Simulation summary

According to r2SCAN on HSE06 geometries, the hydrogen–lanthanum complex (H$_\text{i}$–La$_\text{Zr}$) in monoclinic ZrO$_2$ (charge -1, spin 1/2, about C1 symmetry, nucleus: Zr with 7 O at 2.04 to 2.26 Å, 3.34 Å from the atom with the most spin) (remark: hardly checked against measurements for such a metal; this charge is never the stable one; much of the isotropic part may be the PAW potential's error; the isotropic part is numerically unsure by about 3 MHz; the orbital term is left out, and may be large; the isotropic part lacks core polarization; in a test radical the isotropic part was over 25% off the all-electron value) has an isotropic ⁹¹Zr hyperfine coupling a of 9.73 MHz.